reactant complex of the gas-phase reaction HN(CH3)2 + Si(NH2)(OSiH3)3 → NH3 + Si(OSiH3)3(N(CH3)2), singlet; second reactant: a molecular model of an amino group on oxide; surface modeled: silicon oxynitride by PBE0-D3(BJ)//ωB97X-D3(BJ) (remark: not checked against measurements) → enthalpy at 298 K relative to the separated reactants -26.1 kJ/mol
Pca2_1 HfO2:(Y,Ce) with 6.25% Y and 3.12% Ce on the cation sublattice and 1.56% charge-compensating V_O on the O sublattice, zero pressure, one Hf29Y2CeO63 SQS by r2SCAN+rVV10 → mean Bader charge of Y 2.25 e, mean Bader charge of Hf 2.73 e, mean Bader charge of Ce 2.37 e, mean Bader charge of O -1.36 e